DFT results

Q: What does r²SCAN+rVV10 give for CoSF (space group P3m1)?
A: The ΔEf is -1.25 eV atom⁻¹.

Task: estimate the r2SCAN result for TiPt₂Ga (space group P6₃/mmc).
Answer: ΔEf -0.90 eV atom⁻¹

Q: What does r2SCAN give for MgCd3SeTeS2 (space group Amm2)?
A: The ΔEf is -0.88 eV atom⁻¹.

Q: What does LDA give for AlGa2P2Sb (space group Cm)?
A: The ΔEf is -0.35 eV atom⁻¹.